Calculated properties

| Compound | System | Functional | Remark | Result |
|---|---|---|---|---|
| amorphous In-Ga-Zn oxide (In:Ga:Zn = 2:1:2) | O atom (bonded to 3 In and 1 Ga; 2.84 Å from the defect) at an O vacancy holding two H (charge 0; as two H on metals; the missing O was bonded to 2 In, 1 Ga and 1 Zn; nearest metals Zn at 1.9 Å, In at 2.2 Å, Ga at 2.3 Å, In at 2.6 Å and Zn at 3.1 Å) | r2SCAN | not checked against measurements; a learned potential made the glass; includes a lasting rearrangement of the glass; with the core hole its sign may differ | initial-state O 1s binding-energy shift (relative to its element's mean in the defect-free film) 0.39 eV; initial-state O 1s binding-energy shift (relative to the same atom without the defect) 0.26 eV |
| melt-quenched amorphous InGaZnO₄ (quench rate 270 K/ps) | O atom (bonded to 2 Ga and 1 Zn; 1.91 Å from the defect) at an O vacancy (charge +2; the missing O was bonded to 1 In, 1 Ga and 2 Zn; nearest metals In at 2.4 Å, Zn at 2.4 Å, Ga at 2.6 Å, Zn at 3.0 Å and Zn at 3.2 Å) | r2SCAN | not checked against measurements; a learned potential made the glass; without the cell's charged background, about 0.2 eV higher per unit of positive charge; with the core hole its sign may differ | initial-state O 1s binding-energy shift (relative to its element's mean in the defect-free film) 0.34 eV; initial-state O 1s binding-energy shift (relative to the same atom without the defect) -0.06 eV |
| amorphous In-Ga-Zn-O (In:Ga:Zn = 10:1:1) | O atom (bonded to 3 In and 1 Ga; 2.75 Å from the defect) at an O vacancy holding one H (charge +1; as H on metal; the missing O was bonded to 2 In, 1 Ga and 1 Zn; nearest metals In at 2.1 Å, Zn at 2.2 Å, In at 2.2 Å, Ga at 2.4 Å and In at 3.6 Å) | r2SCAN | not checked against measurements; a learned potential made the glass; without the cell's charged background, about 0.2 eV higher per unit of positive charge; with the core hole its sign may differ | initial-state O 1s binding-energy shift (relative to its element's mean in the defect-free film) 0.29 eV; initial-state O 1s binding-energy shift (relative to the same atom without the defect) 0.23 eV |
| amorphous In-Ga-Zn-O (In:Ga:Zn = 1:4:1) | O atom (bonded to 1 In and 2 Ga; 3.90 Å from the defect) at an O vacancy (charge 0; the missing O was bonded to 1 In and 2 Ga; nearest metals Ga at 1.6 Å, Ga at 1.7 Å, In at 2.0 Å, Ga at 3.0 Å and Ga at 3.3 Å) | r2SCAN | not checked against measurements; a learned potential made the glass; with the core hole its sign may differ | initial-state O 1s binding-energy shift (relative to its element's mean in the defect-free film) -0.33 eV; initial-state O 1s binding-energy shift (relative to the same atom without the defect) -0.01 eV |
| amorphous In-Ga-Zn-O (In:Ga:Zn = 4:2:3) | O atom (bonded to 3 In and 1 Zn; 3.37 Å from the defect) at an O vacancy (charge 0; the missing O was bonded to 3 In and 1 Zn; nearest metals In at 1.7 Å, In at 2.1 Å, Zn at 2.4 Å, In at 2.7 Å and Zn at 3.1 Å) | r2SCAN | not checked against measurements; a learned potential made the glass; it may ionize in a larger cell; with the core hole its sign may differ | initial-state O 1s binding-energy shift (relative to its element's mean in the defect-free film) 0.21 eV; initial-state O 1s binding-energy shift (relative to the same atom without the defect) -0.04 eV |
| amorphous In-Zn oxide (In:Zn = 1:5) | O atom (bonded to 1 In and 3 Zn; 3.15 Å from the defect) at an O vacancy holding one H (charge +1; as H on metal; the missing O was bonded to 4 Zn; nearest metals Zn at 1.8 Å, Zn at 1.8 Å, Zn at 2.4 Å, Zn at 2.9 Å and Zn at 3.1 Å) | r2SCAN | not checked against measurements; a learned potential made the glass; without the cell's charged background, about 0.2 eV higher per unit of positive charge; with the core hole its sign may differ | initial-state O 1s binding-energy shift (relative to its element's mean in the defect-free film) -0.37 eV; initial-state O 1s binding-energy shift (relative to the same atom without the defect) -0.26 eV |
| amorphous In-Ga-Zn-O (In:Ga:Zn = 2:1:1) | O atom (bonded to 2 In, 2 Ga and 1 Zn; 4.00 Å from the defect) at interstitial H (charge -1; as a hydroxyl; nearest metals Ga at 2.4 Å, Ga at 2.7 Å, In at 2.7 Å, Ga at 2.8 Å and Ga at 3.1 Å) | r2SCAN | not checked against measurements; a learned potential made the glass; the structure isn't a minimum in HSE06; it may ionize in a larger cell; metals trap two of the electrons, and in HSE06 such forms are almost never as stable as charge +1; without the cell's charged background, about 0.2 eV higher per unit of positive charge; with the core hole its sign may differ | initial-state O 1s binding-energy shift (relative to its element's mean in the defect-free film) -0.11 eV; initial-state O 1s binding-energy shift (relative to the same atom without the defect) -0.14 eV |
| amorphous In-Ga-Zn oxide (In:Ga:Zn = 4:1:1) | O atom (bonded to 3 In and 1 Zn; 2.99 Å from the defect) at an O vacancy holding two H (charge 0; as two H on metals; the missing O was bonded to 2 In, 1 Ga and 1 Zn; nearest metals Ga at 2.0 Å, In at 2.4 Å, Zn at 2.4 Å, In at 2.5 Å and In at 3.2 Å) | r2SCAN | not checked against measurements; a learned potential made the glass; with the core hole its sign may differ | initial-state O 1s binding-energy shift (relative to its element's mean in the defect-free film) 0.06 eV; initial-state O 1s binding-energy shift (relative to the same atom without the defect) -0.07 eV |
| amorphous Ga₂O₃ (a-Ga₂O₃) | O atom (bonded to 4 Ga; to 3 Ga without the defect; 2.70 Å from the defect) at an O vacancy (charge 0; the missing O was bonded to 3 Ga; nearest metals Ga at 1.2 Å, Ga at 1.9 Å, Ga at 2.5 Å, Ga at 3.3 Å and Ga at 3.4 Å) | r2SCAN | not checked against measurements; a learned potential made the glass; includes a lasting rearrangement of the glass; with the core hole its sign may differ | initial-state O 1s binding-energy shift (relative to its element's mean in the defect-free film) 0.10 eV; initial-state O 1s binding-energy shift (relative to the same atom without the defect) 0.19 eV |
| amorphous indium gallium oxide with an atomic In:Ga ratio of 2:1 | O atom (bonded to 3 In and 1 Ga; 2.60 Å from the defect) at an O vacancy holding two H (charge +2; as one H on metal and a hydroxyl; the missing O was bonded to 3 In and 1 Ga; nearest metals In at 2.1 Å, Ga at 2.1 Å, In at 2.4 Å, In at 2.6 Å and In at 3.3 Å) | r2SCAN | not checked against measurements; a learned potential made the glass; without the cell's charged background, about 0.2 eV higher per unit of positive charge; with the core hole its sign may differ | initial-state O 1s binding-energy shift (relative to its element's mean in the defect-free film) 0.40 eV; initial-state O 1s binding-energy shift (relative to the same atom without the defect) 0.01 eV |
| amorphous In-Ga-Zn oxide (In:Ga:Zn = 2:3:1) | O atom (neighbours Ga at 1.83 Å (which has 4 O), Ga at 1.84 Å (4 O), Zn at 2.35 Å (5 O), In at 2.37 Å (6 O)), defect-free, quenched sample 1 | r2SCAN | not checked against measurements; a learned potential made the glass | initial-state O 1s binding-energy shift (relative to its element's mean in the defect-free film) 0.06 eV |
| amorphous In-Ga-Zn-O (In:Ga:Zn = 1:2:1) | O atom (bonded to 1 In and 2 Ga; 2.67 Å from the defect) at an O vacancy holding one H (charge -1; as H on metal; the missing O was bonded to 1 In, 2 Ga and 1 Zn; nearest metals Ga at 1.6 Å, In at 1.8 Å, Ga at 2.1 Å, Zn at 2.6 Å and Zn at 3.6 Å) | r2SCAN | not checked against measurements; a learned potential made the glass; metals trap two of the electrons, and in HSE06 such forms are almost never as stable as charge +1; without the cell's charged background, about 0.2 eV higher per unit of positive charge; with the core hole its sign may differ | initial-state O 1s binding-energy shift (relative to its element's mean in the defect-free film) 0.15 eV; initial-state O 1s binding-energy shift (relative to the same atom without the defect) -0.17 eV |
| amorphous In-Ga-Zn-O (In:Ga:Zn = 2:2:1) | O atom (bonded to 2 Ga and 1 Zn; 3.50 Å from the defect) at interstitial H (charge -1; as a hydroxyl; nearest metals Zn at 2.5 Å, In at 2.7 Å, In at 2.8 Å, Ga at 2.9 Å and Zn at 2.9 Å) | r2SCAN | not checked against measurements; a learned potential made the glass; it may ionize in a larger cell; metals trap two of the electrons, and in HSE06 such forms are almost never as stable as charge +1; includes a lasting rearrangement of the glass; without the cell's charged background, about 0.2 eV higher per unit of positive charge; with the core hole its sign may differ | initial-state O 1s binding-energy shift (relative to its element's mean in the defect-free film) -0.23 eV; initial-state O 1s binding-energy shift (relative to the same atom without the defect) 0.21 eV |
| amorphous In-Ga-Zn-O (In:Ga:Zn = 5:1:6) | O atom (bonded to 1 In, 1 Ga and 2 Zn; 3.29 Å from the defect) at an O vacancy (charge +2; the missing O was bonded to 1 In, 1 Ga and 2 Zn; nearest metals In at 2.2 Å, Zn at 2.6 Å, Zn at 2.8 Å, Ga at 2.9 Å and Zn at 3.0 Å) | r2SCAN | not checked against measurements; a learned potential made the glass; the structure isn't a minimum in HSE06; without the cell's charged background, about 0.2 eV higher per unit of positive charge; with the core hole its sign may differ | initial-state O 1s binding-energy shift (relative to its element's mean in the defect-free film) 0.23 eV; initial-state O 1s binding-energy shift (relative to the same atom without the defect) 0.15 eV |
| amorphous indium zinc oxide with an atomic In:Zn ratio of 1:3 | O atom (bonded to 4 Zn; 2.69 Å from the defect) at an O vacancy holding one H (charge +1; as H on metal; the missing O was bonded to 1 In and 3 Zn; nearest metals Zn at 1.7 Å, In at 2.1 Å, Zn at 2.2 Å, Zn at 2.5 Å and Zn at 3.1 Å) | r2SCAN | not checked against measurements; a learned potential made the glass; without the cell's charged background, about 0.2 eV higher per unit of positive charge; with the core hole its sign may differ | initial-state O 1s binding-energy shift (relative to its element's mean in the defect-free film) 0.01 eV; initial-state O 1s binding-energy shift (relative to the same atom without the defect) -0.09 eV |
| amorphous In-Ga-Zn-O (In:Ga:Zn = 2:1:3) | O atom (bonded to 2 In and 2 Zn; 2.32 Å from the defect) at interstitial H (charge -1; as a hydroxyl; nearest metals Zn at 2.4 Å, Zn at 2.6 Å, In at 2.7 Å, In at 2.7 Å and Zn at 2.8 Å) | r2SCAN | not checked against measurements; a learned potential made the glass; it may ionize in a larger cell; metals trap two of the electrons, and in HSE06 such forms are almost never as stable as charge +1; includes a lasting rearrangement of the glass; without the cell's charged background, about 0.2 eV higher per unit of positive charge; with the core hole its sign may differ | initial-state O 1s binding-energy shift (relative to its element's mean in the defect-free film) -0.26 eV; initial-state O 1s binding-energy shift (relative to the same atom without the defect) -0.21 eV |
| amorphous In-Ga-Zn-O (In:Ga:Zn = 3:1:2) | O atom (bonded to 2 In and 1 Ga; 2.51 Å from the defect) at an O vacancy (charge 0; the missing O was bonded to 1 In, 2 Ga and 1 Zn; nearest metals In at 1.7 Å, Ga at 2.0 Å, Zn at 2.1 Å, Ga at 2.2 Å and In at 3.7 Å) | r2SCAN | not checked against measurements; a learned potential made the glass; it may ionize in a larger cell; with the core hole its sign may differ | initial-state O 1s binding-energy shift (relative to its element's mean in the defect-free film) 0.07 eV; initial-state O 1s binding-energy shift (relative to the same atom without the defect) 0.40 eV |
| amorphous indium zinc oxide with an atomic In:Zn ratio of 1:2 | O atom (bonded to 1 In and 3 Zn; 2.81 Å from the defect) at an O vacancy holding one H (charge +1; as H on metal; the missing O was bonded to 2 In and 2 Zn; nearest metals Zn at 2.0 Å, Zn at 2.1 Å, In at 2.1 Å, In at 2.4 Å and Zn at 3.4 Å) | r2SCAN | not checked against measurements; a learned potential made the glass; without the cell's charged background, about 0.2 eV higher per unit of positive charge; with the core hole its sign may differ | initial-state O 1s binding-energy shift (relative to its element's mean in the defect-free film) -0.12 eV; initial-state O 1s binding-energy shift (relative to the same atom without the defect) 0.24 eV |
| amorphous In-Ga-Zn-O (In:Ga:Zn = 3:1:1) | O atom (bonded to 3 In; 3.78 Å from the defect) at an O vacancy holding one H (charge -1; as H on metal; the missing O was bonded to 3 In; nearest metals In at 1.8 Å, In at 2.0 Å, In at 2.5 Å, Zn at 2.6 Å and In at 3.6 Å) | r2SCAN | not checked against measurements; a learned potential made the glass; metals trap two of the electrons, and in HSE06 such forms are almost never as stable as charge +1; without the cell's charged background, about 0.2 eV higher per unit of positive charge; with the core hole its sign may differ | initial-state O 1s binding-energy shift (relative to its element's mean in the defect-free film) -0.35 eV; initial-state O 1s binding-energy shift (relative to the same atom without the defect) -0.23 eV |